First-principles data

At the r²SCAN level, 2H-AlN (temperature: 300, grain: 20) shows a c-axis κ_lat at 300 K from first-principles Boltzmann transport (r²SCAN) of 311.67 W m-1 K-1. Measurements on it find a thermal conductivity of 180 W/(m K) (substrate ceramic). At the r²SCAN level, Mg2Cd2SeS3 (R3m) (temperature: 300) shows a c-axis κ_lat at 300 K from first-principles Boltzmann transport (r²SCAN) of 3.66 W m-1 K-1. According to r²SCAN, Ca1 Dy2 N6 Ta2 W1 (#63) (temperature: 300) has a c-axis κ_lat at 300 K from first-principles Boltzmann transport (r²SCAN) of 22.67 W m-1 K-1. At the r²SCAN+rVV10 level, In2 P4 Sn1 Zn1 (#82) (temperature: 300) shows a c-axis κ_lat at 300 K from first-principles Boltzmann transport (r²SCAN) of 38.30 W m-1 K-1. According to r²SCAN+rVV10, Al1 K1 Sb4 (#62) (temperature: 300) has a c-axis κ_lat at 300 K from first-principles Boltzmann transport (r²SCAN) of 0.79 W m-1 K-1. At the r²SCAN level, Sc1 Se2 Te2 Y1 (#14) (temperature: 300) shows a c-axis κ_lat at 300 K from first-principles Boltzmann transport (r²SCAN) of 1.19 W m-1 K-1. According to r²SCAN+rVV10, K1 O3 V1 (#57) (temperature: 300) has a c-axis κ_lat at 300 K from first-principles Boltzmann transport (r²SCAN) of 2.14 W m-1 K-1. At the r²SCAN+rVV10 level, CsTiNbO5 (Pnma) (temperature: 300) shows a c-axis κ_lat at 300 K from first-principles Boltzmann transport (r²SCAN) of 1.10 W m-1 K-1.